DFT results

[hybrid DFT (HSE06)] CaGeTe2 (Fd-3m): density ρ = 5.129 g/cc, average nearest-neighbor distance = 3.065 Å, lattice constant a = 12.40 Å
[DFT (PBEsol)] tetragonal AuCuPS4 (I-4, tetragonal): density ρ = 4.812 g/cc, average nearest-neighbor distance = 2.147 Å, lattice constant a = 5.784 Å, cell length c = 8.657 Å, mean bond length between the Au site and its 4 nearest neighbours = 2.454 Å
[DFT (PBEsol)] orthorhombic AuAl (Cmmm, orthorhombic): density ρ = 11.22 g/cc, average nearest-neighbor distance = 2.657 Å, lattice constant a = 4.488 Å, b = 5.190 Å, cell length c = 2.846 Å, mean bond length between the Al site and its 12 nearest neighbours = 2.918 Å; vs measured: AuAl (monoclinic B31, P21/m): density = 10.7 g/cm³
[DFT (PBEsol)] Ca2Co2N3 (C2/m): density ρ = 4.683 g/cc, average nearest-neighbor distance = 2.005 Å, lattice constant a = 9.870 Å, b = 3.313 Å, cell length c = 5.451 Å, lattice parameter β (conventional cell) = 107.2 degrees
[DFT (PBEsol)] rhombohedral Sc3Ir4Zn (R-3m, rhombohedral): density ρ = 13.01 g/cc, average nearest-neighbor distance = 2.670 Å, lattice constant a = 4.443 Å, mean radius of the first coordination shell around the iridium site = 2.834 Å
[DFT (r2SCAN)] monoclinic TaMoV2GeSi (Pm, monoclinic): density ρ = 9.154 g/cc, average nearest-neighbor distance = 2.524 Å, lattice constant a = 6.911 Å, b = 3.301 Å, cell length c = 7.626 Å, lattice parameter β (conventional cell) = 90.40 degrees
[DFT (r2SCAN)] tetragonal TaNi2Zn3 (P4/mmm, tetragonal): density ρ = 10.57 g/cc, average nearest-neighbor distance = 2.522 Å, lattice constant a = 2.845 Å, cell length c = 9.601 Å, mean bond length between the Ta site and its 12 nearest neighbours = 2.809 Å
[DFT (r2SCAN)] TiAlBr6 (R-3): density ρ = 4.415 g/cc, average nearest-neighbor distance = 2.532 Å, lattice constant a = 6.441 Å, cell length c = 17.41 Å, mean bond length between the Al site and its 6 nearest neighbours = 2.523 Å